1. Ag3Zn3Al2 (space group C2/m): r2SCAN meta-GGA stiffness coefficient c44 20.6 GPa, stiffness coefficient c55 28.6 GPa, stiffness coefficient c66 46.3 GPa, stiffness coefficient c15 6.1 GPa, stiffness coefficient c25 6.1 GPa, stiffness coefficient c35 22.7 GPa
2. Rb2Cu2Si8O19 (space group No. 11): r2SCAN meta-GGA stiffness coefficient c11 88.6 GPa, stiffness coefficient c12 1.3 GPa, stiffness coefficient c13 24.2 GPa, stiffness coefficient c22 72.8 GPa, stiffness coefficient c23 16.5 GPa, stiffness coefficient c33 74.1 GPa
3. ordered ZrGe0.75Si0.25 (space group No. 6): r2SCAN meta-GGA stiffness coefficient c46 2.6 GPa
4. V4Pd (space group No. 69): r2SCAN meta-GGA stiffness coefficient c11 249 GPa, stiffness coefficient c12 154 GPa, stiffness coefficient c13 179 GPa, stiffness coefficient c22 291 GPa, stiffness coefficient c23 154 GPa, stiffness coefficient c33 280 GPa
5. CuMn2O5 (space group No. 9): r2SCAN+U stiffness coefficient c46 1.4 GPa
6. Mg2MnF6 (space group P42/mnm): r2SCAN+U stiffness coefficient c11 130 GPa, stiffness coefficient c12 94.0 GPa, stiffness coefficient c13 69.8 GPa, stiffness coefficient c33 192 GPa, stiffness coefficient c44 43.1 GPa, stiffness coefficient c66 90.4 GPa
7. C6H15Cl3N3Sc (space group No. 11): r2SCAN+rVV10 stiffness coefficient c44 7.1 GPa, stiffness coefficient c55 3.9 GPa, stiffness coefficient c66 2.3 GPa, stiffness coefficient c15 -4.1 GPa, stiffness coefficient c25 -0.2 GPa, stiffness coefficient c35 2.5 GPa
8. stannite Cu2ZnSiS4: r2SCAN meta-GGA stiffness coefficient c11 122 GPa, stiffness coefficient c12 73.3 GPa, stiffness coefficient c13 71.4 GPa, stiffness coefficient c33 119 GPa, stiffness coefficient c44 52.4 GPa, stiffness coefficient c66 52.2 GPa
9. VNi2Ru (space group No. 123): r2SCAN meta-GGA stiffness coefficient c11 356 GPa, stiffness coefficient c12 236 GPa, stiffness coefficient c13 172 GPa, stiffness coefficient c33 377 GPa, stiffness coefficient c44 175 GPa, stiffness coefficient c66 173 GPa
10. ScTi9N9 (space group P-1): r2SCAN meta-GGA stiffness coefficient c24 6.5 GPa, stiffness coefficient c25 -7.9 GPa, stiffness coefficient c26 -9.5 GPa, stiffness coefficient c34 -5.9 GPa, stiffness coefficient c35 19.4 GPa, stiffness coefficient c36 -3.7 GPa
11. MgRuRhSb (space group No. 216): r2SCAN meta-GGA stiffness coefficient c11 269 GPa, stiffness coefficient c12 129 GPa, stiffness coefficient c44 96.3 GPa
12. CeGa (space group Cmcm): r2SCAN meta-GGA stiffness coefficient c44 16.4 GPa, stiffness coefficient c55 51.7 GPa, stiffness coefficient c66 19.3 GPa
13. Ag3NbSe2S2 (space group No. 35): r2SCAN+rVV10 stiffness coefficient c11 38.7 GPa, stiffness coefficient c12 26.6 GPa, stiffness coefficient c13 10.2 GPa, stiffness coefficient c22 42.5 GPa, stiffness coefficient c23 11.4 GPa, stiffness coefficient c33 55.3 GPa
14. TaPd2 (space group Immm): r2SCAN meta-GGA stiffness coefficient c44 125 GPa, stiffness coefficient c55 62.7 GPa, stiffness coefficient c66 125 GPa
15. ZnGaAlTe2Se2 (space group No. 1): r2SCAN+rVV10 stiffness coefficient c24 -7.8 GPa, stiffness coefficient c25 0.8 GPa, stiffness coefficient c26 0.8 GPa, stiffness coefficient c34 -7.1 GPa, stiffness coefficient c35 -0.7 GPa, stiffness coefficient c36 0.0 GPa
16. Ti6NiTe2 (space group P-62m): r2SCAN meta-GGA stiffness coefficient c11 227 GPa, stiffness coefficient c12 98.6 GPa, stiffness coefficient c13 77.5 GPa, stiffness coefficient c33 202 GPa, stiffness coefficient c44 73.5 GPa